β-Si3N4, C_i, M_tot = 1 μ_B at q = +1, M_tot = 2 μ_B at q = 0, metastable state at q = +1; r²SCAN (remark: this method missed its lab check); (+1/0) CTL above the VBM 0.38 eV; (+1/0) CTL below the CBM 4.61 eV
polar orthorhombic ZrO2 (space group 29) with cation-site B at 6.25% and compensating O vacancies on 1.56% of the O sublattice, σ = 0, Zr30B2O63 SQS (one configuration), homogeneous P reversal through Pbcm, O anions traversing the metal planes; HSE06 on r2SCAN+rVV10 geometries (remark: not checked against measurements); polarization switching barrier 132.7 meV per formula unit
bare Ru(0001), reaction Ru(cymene)(chd) → C16H21Ru* + H* (by C-H scission; Ru(cymene)(chd) = (1,3-cyclohexadiene)(p-cymene)ruthenium) at a full inhibitor layer of acetylacetone (enol) (bound by Hacac → C5H7O2* + ½ H2; 2.5 per nm²), 1.57 nm² cell, gas at 10 Pa; transition-state theory on r2SCAN+rVV10 (remark: not checked against measurements; a spectator ligand has slipped on or left its metal; other bonds change too; the inhibitors move aside, over an unknown barrier; with estimated vibrations); log10(k_−1/s⁻¹) for the reverse step at 250 °C 1.4
interstitial H near the interface of nitrided SiO2 on 4H-SiC(11-20), 5.3 Å into the 4H-SiC from interface 2, bonded to 1 C + 1 Si at charge +1, bonded to 4 Si at charge -1, Fermi level at the VBM of 4H-SiC, against H2 molecules; HSE (remark: one site in one model; its depth differs with its charge; not checked against measurements); formation energy for a defect charge of -1 4.22 eV
the gas-phase dissociation MoSF3⁻ → MoSF2 + F⁻; ωB97M-V//ωB97X-D3(BJ) (remark: not checked against measurements); dissociation energy D_0 3.93 eV
antipolar orthorhombic (Pbca) ZrO2 with C on 6.25% of the cation sites, stress-free, one quasi-random Zr30C2O64 cell; r2SCAN+rVV10; average Bader charge per C atom 2.36 e; average Bader charge per Zr atom 2.69 e; average Bader charge per O atom -1.33 e
InGaZnO4 (amorphous, quench rate = 270 K/ps), In atom (neighbours O at 2.06, 2.12, 2.15, 2.29, 2.31 and 2.45 Å; nearest metal Zn at 2.93 Å; 3.43 Å from the defect) at interstitial H (charge +1; as a hydroxyl; nearest metals Zn at 2.5 Å, Ga at 2.6 Å, In at 2.6 Å, Zn at 2.9 Å and In at 3.1 Å); LAK ΔSCF on r2SCAN geometries (remark: not checked against measurements; a learned potential made the glass; without the cell's charged background, about 0.2 eV higher per unit of positive charge); ΔE_B(In 3d) with respect to the pristine-film In average -0.04 eV
a stack of α-In2Se3 (fourfold side down), α-In2Se3 (fourfold side down) and α-In2Se3 (fourfold side up) (bottom to top) in AbBcA BaAcB AcBbA stacking, sites lettered from the bottom, anions in capitals; optB86b-vdW (remark: not checked against measurements; rough, as the gap is nearly or fully closed); absolute VBM position (referenced to the vacuum above) -5.148 eV; energy of the conduction band bottom with the top-side vacuum level set to zero -5.210 eV
amorphous indium gallium oxide (1:1 In:Ga) with one O replaced by N, 3-fold O site, pre-defect distances 1.88/1.90 Å to Ga and 2.18 Å to In; DD-PBE0 (remark: a learned potential made the glass; not checked against measurements, and a related check on crystals missed; a single hole may be bound too weakly; one site in one model; may include the glass's own relaxation); (+1/0) CTL below the CBM 0.58 eV; (0/-1) CTL below the CBM 1.46 eV; (+1/0) CTL above the VBM 2.94 eV; (0/-1) CTL above the VBM 2.06 eV
first transition state in the aqueous cleavage of the Si-N bond of Si(NHSiH3)2(NH2)-NHSiH3 (a cluster model of silicon nitride) by HF with H3O⁺, 3 further explicit waters, etchant at 1 mol/L, its parts already together, associative path; at this point: Si-F forms and 3 H transfers; ωB97M-V/SMD//B3LYP-D4; Wiberg index of the scissile Si–N bond to the leaving group 0.80; IAO partial charge of the central Si 1.75 e; IAO-derived partial atomic charge on the N being displaced -1.18 e; WBI of the forming Si–F bond 0.10
Sn(NMe2)4 adsorbed on fluorinated wurtzite ZnO(10-10), with 11.9 F per nm², molecular adsorption, coverage 0.75 nm⁻²; r2SCAN+rVV10 (remark: the surface is metastable, as it has a lower form; a bond of the surface opens); net Bader charge of the adsorbate 0.35 e; adsorption-induced vacuum level shift -1.82 eV
amorphous Ga-Zn mixed oxide with a molar Ga-to-Zn ratio of 2:1, O atom (bonded to 2 Ga and 1 Zn; 2.68 Å from the defect) at an O vacancy (charge +2; the missing O was bonded to 3 Ga; nearest metals Ga at 2.4 Å, Ga at 2.5 Å, Ga at 2.6 Å, Ga at 2.8 Å and Zn at 3.0 Å); LAK on r2SCAN geometries (remark: such values missed their lab check; a learned potential made the glass; includes a lasting rearrangement of the glass); ¹⁷O quadrupole coupling C_Q (eQV_zz/h) 5.32 MHz
the aqueous conversion of [MoF4(H2O)2] (octahedral, triplet) to [MoF4(H2O)3] (capped octahedral, triplet), balanced by liquid water; LC-ωPBE-D3(BJ)/SMD//B3LYP-D4 with no outer waters (remark: not checked against measurements; a structure keeps a stray imaginary mode); change in standard Gibbs free energy at 25 °C 30.9 kJ/mol
the gas-phase protolysis Ir(acac)(CO)2 + H2O2 → Ir(OOH)(CO)2 + Hacac, Hacac: acetylacetone (enol), acac: acetylacetonate; ωB97M-V//ωB97X-D3(BJ) (remark: this method missed its lab check on activation energies; the saddle lies below the separated products; part of the path wasn't followed, so the barrier may be higher); ΔH‡(298 K) relative to separated reactants on the singlet surface 37.7 kJ/mol
Rh [Fm-3m], free-standing 3.04 nm thick (100) film, 16 atomic layers thick, [011] transport direction, T = 300 K; r²SCAN (remark: not checked against measurements); ballistic conductance per width G/W at -0.2 eV relative to the Fermi level 68.3 G₀/nm; ballistic conductance per width G/W at -0.1 eV relative to the Fermi level 69.2 G₀/nm; ballistic conductance per width G/W at +0.1 eV relative to the Fermi level 71.4 G₀/nm; ballistic conductance per width G/W at +0.2 eV relative to the Fermi level 71.2 G₀/nm
polar o-phase of Hf0.5Zr0.5O2 (Pca2_1) with Sn substituting 6.25% of the cations and 3.12% of the O sites left vacant without charge compensation, stress-free boundary conditions, one quasirandom Hf15Zr15Sn2O62 simulation cell, whole-cell polarization switching that swaps polar and spacer layers; GGA-PBEsol (remark: the same calculation in r2SCAN+rVV10 missed its lab check; real films switch at far lower fields); forward-switching intrinsic E_c, from the steepest gradient of the energy–polarization path 11.3 MV/cm; E_c,int from the path's maximum slope, backward direction 5.4 MV/cm
HfN [Fm-3m], interstitial H, most stable site, H next to 4 Hf and 4 N; r²SCAN (remark: rough, from a coarse k-mesh); Ω_rel 3.1 Å³
monoclinic HfO2 [P21/c], H_i-H_i complex, charge +1, spin 1/2, about C1 symmetry, nucleus: Hf with 7 O at 2.05 to 2.26 Å, 5.64 Å from the atom with the most spin; HSE (remark: this charge is never the stable one); atomic spin population (Voronoi partitioning) 0.009 electrons; integrated d spin density inside the atomic PAW sphere 0.008 electrons
otherwise uncovered (10-10) surface of GaN, reaction OH* → O* + H* (decomposition of an adsorbed fragment; the group's H moves to a surface N atom that is three or more bonds from its site, and its O atom bonds to a surface Ga atom that is two bonds from its site) at two bonded surface atoms (Ga-OH and N-H), surface cell area 1.32 nm²; ωB97M-V//r2SCAN+rVV10 (remark: not checked against measurements); reaction energy, E(products) − E(reactants) 0.88 eV; reaction energy into the product at the optimal site identified 0.41 eV
intermetallic Al3Zr [I4/mmm], Si_Zr, Strukturbericht D0_23; r²SCAN; relaxation volume in a 200-site supercell -1.5 Å³; nearest defect atom–Al distance 2.68 Å; off-centre displacement of the Si defect atom from its site 0.55 Å; Q_Bader(Si), defect atom -1.74 e
slab of Si(100)-(2×1) with each dimer atom capped by one H and 0.8 caps per nm² subsequently exchanged for F, recoil ejection of F from the surface, F recoil perpendicular to and away from the surface, outermost site, 1 F–Si surface bond, cell area 1.18 nm², 0 K; r²SCAN (remark: Bader's method divides the host's own bonds unreliably); mean Bader charge on the bonded Si neighbors before the kick 0.77 e
amorphous SiO2 with 4.1 OH per 100 Å² of surface, SnCl4 adsorbed, 1.45 nm² surface unit cell; transition-state theory on rev-vdW-DF2//r2SCAN+rVV10 (remark: not checked against measurements; one patch of a glass that a learned potential made; the slab has a lower form); activation energy of non-dissociative desorption at 250 °C (Arrhenius) 0.49 eV; log10 of the rate constant for non-dissociative desorption in s⁻¹ at 150 °C 10.3; log10 of the rate constant for non-dissociative desorption in s⁻¹ at 250 °C 11.5; log10 of the rate constant for non-dissociative desorption in s⁻¹ at 350 °C 12.2; log10 of the rate constant for non-dissociative desorption in s⁻¹ at 450 °C 12.7
Al2SiO5 (amorphous), one N2 molecule, energetically preferred site in one glass model, centered 2.71 Å from the nearest atom of the unperturbed network, closest approach N–Al at 2.34 Å; PBE0-D3(BJ) on r2SCAN+rVV10 geometries (remark: not checked against measurements; a learned potential made the glass); solution energy E_sol (gas-phase reference, negative = bound) -0.32 eV
bixbyite In2O3 [Ia-3], C on O's site next to a vacancy of O, in the lowest form on its migration path; HSE (remark: depends on the cell's size; a rival form or path lies close; not checked against measurements); P_min (q = 0), lowest principal value of the elastic dipole tensor P_ij (P > 0 for expansion) 6.2 eV; P_2 (q = 0), elastic dipole tensor eigenvalue with P_1 ≤ P_2 ≤ P_3 (positive for expansion) 10.3 eV; largest principal value of the elastic dipole tensor in charge state 0 (positive for lattice expansion) 12.1 eV
a bilayer of α-In2Se3-type Ga2Se3 (fourfold side up) on α-In2Se3-type Ga2Se3 (fourfold side down) with its upper layer shifted 5/12 of the cell's long diagonal from AbBcA AbCcA stacking, sites lettered from the bottom, anions in capitals, AbBcA BcAaB is at 1/3; r2SCAN+rVV10 (remark: not checked against measurements); energy relative to AbBcA BcAaB stacking 10.14 meV per unit cell; vertical distance between the nearest atomic planes of adjacent layers 3.267 Å
amorphous In-Ga-Zn oxide (In:Ga:Zn = 4:2:3), O atom (bonded to 2 In and 1 Ga; 2.88 Å from the defect) at an O vacancy holding two H (charge 0; as two H on metals; the missing O was bonded to 3 In; nearest metals In at 2.0 Å, In at 2.2 Å, In at 2.3 Å, Ga at 3.0 Å and Zn at 3.1 Å); r²SCAN (remark: not checked against measurements; a learned potential made the glass; with the core hole its sign may differ); O 1s BE shift (initial state only) vs. mean O BE of the defect-free film -0.35 eV; initial-state O 1s core-level shift (CLS) from the same atom's binding energy in the pristine structure 0.04 eV
Ca-Zr co-doped wurtzite AlN with 8.33% Ca and 8.33% Zr on the cation sites, (0001) layer biaxially strained by -1%, one Al40Ca4Zr4N48 quasirandom cell, no configurational averaging; DFT-LDA (remark: the same calculation in r2SCAN+rVV10 missed its lab check); thickness coupling coefficient kt² 8.4 %
isolated system of one neutral helium atom and one neutral niobium atom, lowest-lying state found, classical elastic scattering, repulsive part of the interaction, vs. relative kinetic energy; scalar-relativistic Hartree-Fock (remark: not checked against measurements); diffusion cross section at 100 eV 1.66 Å²; diffusion cross section at 300 eV 0.819 Å²; diffusion cross section at 1000 eV 0.321 Å²; diffusion cross section at 3000 eV 0.110 Å²
C [Fd-3m], Cl on C's site, charge -1, spin 1, about C2v symmetry, nucleus: C with 4 C at 1.53 to 1.56 Å, 2.56 Å from the atom with the most spin, mean of 4 alike; PBEsol on HSE06 geometries; ¹³C Fermi contact term a 9.27 MHz; ¹³C anisotropic hyperfine parameter b (A∥ = a + 2b) 0.63 MHz; atomic spin population (Voronoi partitioning) 0.012 electrons
the reaction Ni(iPr-dad)* → Ni(CH3CH(CH3)NCHCHNC(CH3)CH3)* + H* on Ni/Si-terminated NiSi(111), iPr-dad: 1,4-diisopropyl-1,4-diazabutadiene; optB88-vdW//rev-vdW-DF2 (remark: this method puts whole depositions too far uphill); ΔE_r (each adsorbed species calculated separately) -0.01 eV
the reaction AlH2(N(CH3)3)* → AlH2* + N(CH3)3* on Al-terminated θ-CuAl2(001); RPBE//rev-vdW-DF2; forward activation barrier from the adsorbed reactant 0.79 eV
AlHF2(ads) → AlF2(ads) + H(ads) on the Ir(111) surface; r2SCAN+rVV10//rev-vdW-DF2 (remark: this method puts whole depositions too far uphill; a bond is so stretched that an adsorbate may be little more than its pieces); ΔE_r (each adsorbed species calculated separately) 0.17 eV